Compound, Space group, Case, Method, Result
tetragonal TiSi₃O₈, P4̄m2, "under uniaxial strain of +2% in the [001] direction, other dimensions fixed", rigid-ion Morse (force field), "energy relative to the unstrained cell 3.498 meV/atom; uniaxial stress, positive in tension 3.022 GPa"
monoclinic Ge₂As₂S₂Te₃, Cm, -, PET-OMat-S (machine-learned potential), formation energy -0.04 eV/atom